[r2SCAN] TiAl2 (Cmmm): volume-normalised absorption cross-section of a small spherical particle in water over 400–700 nm = 15 μm²/μm³, volume-normalised absorption cross-section of a small spherical particle in water over 700–1350 nm = 5.2 μm²/μm³
[r2SCAN+rVV10] Y4Te2SeS (P2/m): volume-normalised absorption cross-section of a small spherical particle in water over 400–700 nm = 29 μm²/μm³, volume-normalised absorption cross-section of a small spherical particle in water over 700–1350 nm = 8.6 μm²/μm³